## F10NbSb (space group P-1)
r2SCAN+rVV10 results
Sb quadrupolar coupling constant CQ (absolute value): 121 MHz
highest pure quadrupole resonance frequency of antimony: 33.6 MHz

## FeGe2LaMn (space group I-4m2)
r2SCAN meta-GGA results
Ge quadrupolar coupling constant CQ (absolute value): 49.8 MHz
highest pure quadrupole resonance frequency of germanium: 8.26 MHz

## Zr2MnOs3 (space group R-3m)
r2SCAN meta-GGA results
Mn quadrupolar coupling constant CQ (absolute value): 37.8 MHz
highest pure quadrupole resonance frequency of manganese: 11.3 MHz

## AlHSSe (space group Cm)
r2SCAN+rVV10 results
S quadrupolar coupling constant CQ (absolute value): 25.1 MHz
highest pure quadrupole resonance frequency of sulfur: 14.3 MHz